DFT (PBEsol) predicts that O diffusion along the Σ7 (111) twist grain boundary in fcc Cu (remark: the same calculation in r2SCAN missed its lab check) has a total activation energy for diffusion along [3-2-1] of 0.90 eV, a total activation energy for diffusion along [14-5] of 0.90 eV, a change in diffusion activation energy from bulk to boundary (direction of lowest activation energy) of 0.33 eV and an activation energy in the easiest direction minus the bulk value, plus the segregation energy of -0.48 eV.

r2SCAN+rVV10 gives a single Al adatom at an A step (with a square microfacet), with Mg in every second site of its edge, of Al(111) (remark: this method missed its lab check on metal adatoms; the added element's arrangement is assumed; one such structure, met by chance) an adsorption energy from the free atom, once it has entered or rearranged the surface of -3.591 eV.